Simulation summary

Compound; Case; Theory; Result
gaseous ZrCl3(OSiH3); name: trichloro(siloxo)zirconium; ωB97X-D3(BJ); "center-to-ligand Zr-Cl separation 2.331 Å; Zr–O distance 1.891 Å; smallest Cl–Zr–Cl bond angle 110 °; θ_max(Cl–Zr–Cl) 111 °; minimum Cl-Zr-O angle 108 °; widest Cl–Zr–O angle 109 °"
transition state for the gas-phase silylation reaction ZrCl4 + SiHCl3 → Zr(SiCl3)Cl3 + HCl; singlet pathway; ωB97X-D3(BJ); "breaking Zr–Cl bond length 2.64 Å; Mayer bond order of the breaking Zr–Cl bond 0.50; breaking H–Si bond length 1.97 Å; Mayer bond order of the breaking H–Si bond 0.23; Zr···Si separation in the nascent bond 2.80 Å; Mayer bond order of the forming Zr-Si bond 0.52"
gaseous ZrCl3Br⁻; doublet, anion of: bromotrichlorozirconium; ωB97X-D3(BJ); "center-to-ligand Zr-Cl separation 2.418 Å; Zr–Br distance 2.574 Å; minimum Br-Zr-Cl angle 101 °; widest Br–Zr–Cl angle 128 °; smallest Cl–Zr–Cl bond angle 101 °; θ_max(Cl–Zr–Cl) 129 °"
gaseous ZrCl3(SMe)⁻; doublet, anion of: trichloro(methanethiolato)zirconium; ωB97X-D3(BJ); "center-to-ligand Zr-Cl separation 2.431 Å; Zr–S distance 2.431 Å; smallest Cl–Zr–Cl bond angle 103 °; θ_max(Cl–Zr–Cl) 125 °; minimum Cl-Zr-S angle 102 °; widest Cl–Zr–S angle 125 °"